1. tetragonal (P42/nmc) Hf0.5Zr0.5O2 with Gd on 12.5% of the cation sites and compensating vacancies on 3.12% of the O sites, clamped to the polar phase's (111) plane at +2% biaxial strain, in its own lowest orientation, one quasi-random Hf14Zr14Gd4O62 cell: HSE06 on r²SCAN+rVV10 geometries (remark: not checked against measurements; the polar phase is strongly distorted; the tetragonal cell is distorted, and is tetragonal only on average; 4f levels left out) highest filled level relative to the polar Pca21 film's (aligned at the anions) -0.01 eV, lowest empty level relative to the polar Pca21 film's (aligned at the anions) 0.35 eV
2. antipolar Pbca phase of Hf0.5Zr0.5O2 with La substituted on 12.5% of the cation sites and 3.12% of the O sites vacant for charge compensation, polar-phase (001) in-plane lattice, ε∥ = 0%, this phase in its lowest-energy epitaxial orientation, single quasirandom Hf14Zr14La4O62 supercell: HSE06 on r²SCAN+rVV10 geometries (remark: not checked against measurements) highest filled level relative to the polar Pca21 film's (aligned at the anions) -0.06 eV, lowest empty level relative to the polar Pca21 film's (aligned at the anions) -0.04 eV
3. antipolar orthorhombic (Pbca) ZrO2 doped with 6.25 cat.% Sn, polar-phase (001) in-plane lattice, ε∥ = 0%, this phase in its lowest-energy epitaxial orientation, single quasirandom Zr30Sn2O64 supercell: HSE06 on r²SCAN+rVV10 geometries (remark: not checked against measurements) highest filled level relative to the polar Pca21 film's (aligned at the anions) -0.13 eV, lowest empty level relative to the polar Pca21 film's (aligned at the anions) -0.13 eV
4. polar orthorhombic (Pca21) HfO2 with Ba on 6.25% of the cation sites and compensating vacancies on 3.12% of the O sites, clamped to the polar phase's (111) plane at +2% biaxial strain, in its own lowest orientation, one quasi-random Hf30Ba2O62 cell: HSE06 on r²SCAN+rVV10 geometries (remark: not checked against measurements) highest filled level relative to the polar Pca21 film's (aligned at the anions) 0.00 eV, lowest empty level relative to the polar Pca21 film's (aligned at the anions) 0.00 eV
5. polar orthorhombic Hf0.5Zr0.5O2 with Ce substituting for 12.5% of the cations, polar-phase (111) in-plane lattice, ε∥ = -2%, this phase in its lowest-energy epitaxial orientation, single quasirandom Hf14Zr14Ce4O64 supercell: HSE06 on r²SCAN+rVV10 geometries (remark: not checked against measurements) highest filled level relative to the polar Pca21 film's (aligned at the anions) 0.00 eV, lowest empty level relative to the polar Pca21 film's (aligned at the anions) 0.00 eV
6. Sr-doped tetragonal (P42/nmc) Hf0.5Zr0.5O2 with Sr on 3.12% of cation sites and compensating vacancies on 1.56% of O sites, polar-phase (001) in-plane lattice, ε∥ = -3%, this phase in its lowest-energy epitaxial orientation, single quasirandom Zr16Hf15SrO63 supercell: HSE06 on r²SCAN+rVV10 geometries (remark: not checked against measurements) highest filled level relative to the polar Pca21 film's (aligned at the anions) 0.01 eV, lowest empty level relative to the polar Pca21 film's (aligned at the anions) 0.30 eV
7. zinc-doped ZrO2, monoclinic P21/c polymorph, 3.12% cation-site substitution, 1.56% of O sites vacant as compensation, polar-phase (001) in-plane lattice, ε∥ = -2%, this phase in its lowest-energy epitaxial orientation, single quasirandom Zr31ZnO63 supercell: HSE06 on r²SCAN+rVV10 geometries (remark: not checked against measurements) highest filled level relative to the polar Pca21 film's (aligned at the anions) -0.09 eV, lowest empty level relative to the polar Pca21 film's (aligned at the anions) 0.09 eV
8. gallium-doped ZrO2, monoclinic P21/c polymorph, 12.5% cation-site substitution, 3.12% of O sites vacant as compensation, polar-phase (111) in-plane lattice, ε∥ = 0%, this phase in its lowest-energy epitaxial orientation, single quasirandom Zr28Ga4O62 supercell: HSE06 on r²SCAN+rVV10 geometries (remark: not checked against measurements; the polar phase is strongly distorted; the monoclinic phase is strongly distorted) highest filled level relative to the polar Pca21 film's (aligned at the anions) -0.10 eV, lowest empty level relative to the polar Pca21 film's (aligned at the anions) -0.22 eV